Simulation summary

| Formula | Symmetry | System | Method | Remark | Result |
|---|---|---|---|---|---|
| zinc-blende gallium(III) arsenide | - | H–Sn defect pair (H_i–Sn_Ga), charge +1, spin 1/2, about C3v symmetry, nucleus: Ga with 4 As at 2.45 to 2.47 Å, 6.91 Å from the atom with the most spin, mean of 3 alike | HSE06 | this charge is never the stable one; the isotropic part lacks core polarization | smallest-magnitude principal value of the ⁶⁹Ga hyperfine tensor 12.8 MHz; intermediate-magnitude principal value of the ⁶⁹Ga hyperfine tensor 13.3 MHz; ⁶⁹Ga principal hyperfine coupling constant (largest in magnitude) 14.5 MHz |
| lone Bi ad-atom on Fe(100) | - | - | transition-state theory on RPBE | the same calculation in r2SCAN+rVV10 missed its lab check on barriers; the prefactor is assumed, and may be tenfold off | exchange rate per path with a surface atom at 25 °C 6.1e-07 s⁻¹; exchange rate per path with a surface atom at 100 °C 0.0033 s⁻¹; exchange rate per path with a surface atom at 250 °C 61 s⁻¹; exchange rate per path with a surface atom at 400 °C 14000 s⁻¹ |
| elementary step TiF4* → TiF3* + F* on Al3Ti(110) (Al termination) with CH3 pre-adsorbed at 7.1 per nm² | - | slab area 1.4 × 10⁻¹⁴ cm² per cell | harmonic transition-state theory on optB88-vdW//rev-vdW-DF2 | the same calculation in rev-vdW-DF2 missed its lab check on clean surfaces' barriers; the layer has a lower arrangement that the search missed; counts from the reactant's rearranged layer; the top may be too high, as its layer is in a higher form than the reactant's; the search may have missed a lower arrangement of the layer; the layer is metastable; may be too fast, as any rise to the separated fragments isn't counted | log10(reaction probability per collision from the gas) at 300 °C, site blocking by the layer ignored -4.3 |
| intergranular diffusion of Ti along the Σ5 (001) twist grain boundary of fcc Al | - | - | r²SCAN | this method missed its lab check | migration energy of the substitutional titanium–aluminum vacancy complex along [-130] 1.42 eV; diffusion barrier of the Ti interstitial or interstitialcy along [310] 1.01 eV; diffusion barrier of the Ti interstitial or interstitialcy along [-130] 1.03 eV |
| single Rh impurity in organosilicate low-k glass (SiCOH) with one methyl group for each three Si | - | q = +1, mean over supercells | r²SCAN | not checked against measurements; the glass is a bond-switching model | migration barrier over 10 Å from the lowest-energy site 0.77 eV |
| O vacancy near the SiO2/strained-Si0.75Ge0.25(001) interface, strain set by Si | - | 2.0 Å into the amorphous SiO2 from interface 1, total charge 0, reaction: Si-Si + NH3 → Si-NH2 + H-Si | HSE06 | one path at one site in one model; an end point may not be fully relaxed; more than one step, with one saddle converged; not checked against measurements | energy of the transition state with respect to the neutral site plus free NH3 1.07 eV |
| anatase titania | No. 141 | O-site N, net magnetization 1 μB (q = 0), 0 μB (q = -1) | HISS | one charge is never the lowest (negative U); the host also self-traps holes; from an extrapolated curve; such barriers missed their lab check, and real ones can be far lower | classical hole trapping barrier from configuration-coordinate potential energy curves, defect charge -1 before capture 0.25 eV |
| wurtzite AlN | P63mc | Ni on Al's site, charge -2, spin 1/2, about Cs symmetry, nucleus: Al with 4 N at 1.83 to 1.91 Å, 3.1 Å from the atom with the most spin, mean of 2 alike | r²SCAN on HSE06 geometries | - | ²⁷Al CQ -5.17 MHz; net unpaired spin inside the atomic Voronoi polyhedron 0.003 electrons |